formula, method, remark, reaction energy (each species adsorbed separately) [eV]
reaction Zr(C2H5)Cp2Cl* + H* → ZrCp2Cl* + C2H6* on Al-terminated D023-ZrAl3(110), RPBE//rev-vdW-DF2, this method puts whole depositions too far uphill, -0.83
the reaction cyclo[CH2CHCHCH2CHCHCHCH]* → cyclo[CCH2CHCHCHCHCH2CH]* + H* on Al/Cu-terminated θ-CuAl2(101), optB88-vdW//rev-vdW-DF2, not checked against measurements; the surface itself rearranges, -0.03